Formula & Space group & Functional & Atomic volume [A^3/atom] \\
\hline
Hf3TiRh4 & P4/mmm & r2SCAN & 16.6 \\